When KPb2TiBr8 in P-1, no. 2 is calculated with HSE, the theoretical minimum direct energy gap is 2.51 eV and the theoretical fundamental gap including spin–orbit effects is 2.45 eV.
We ran HSE on Li2MgCdCl6 in R3, no. 146 and found that its theoretical electronic band gap is 5.4 eV.
We ran r²SCAN on CrTi6S12 in C2/m, no. 12 and found that its shear modulus is 41.7 GPa, its modulus of elasticity is 99.0 GPa, its Poisson's ratio (μ) is 0.19, its crystal density is 3.40 g/cm3, its B is 48.3 GPa and its universal anisotropy index A^U is 0.99.
We ran r²SCAN on CdBO2(OH) in P21/c, no. 14 and found that its electron mass 10° off the a-axis is 0.43 mₑ, its effective electron mass in the b direction is 0.45 mₑ and its electron m* at 10° relative to the a–b plane normal is 0.48 mₑ.
We ran r²SCAN on Ca2Ni3CuGa4 in P-4m2, no. 115 and found that its K0 is 94 GPa.
We ran r²SCAN+U on AgCu4F7 in Imm2, no. 44 and found that its total magnetic moment per atom is 0.0 Bohr magnetons per atom.
We ran r²SCAN on InTi4S8 in F-43m, no. 216 and found that its shear modulus is 32.2 GPa, its modulus of elasticity is 83.1 GPa, its Poisson's ratio (μ) is 0.29, its crystal density is 3.54 g/cm3, its B is 66.2 GPa and its universal anisotropy index A^U is 0.38.
When La2CePuN4 in P2/m, no. 10 is calculated with r²SCAN, the electronic density of states N(EF) with SO coupling is 0.59 per eV per atom.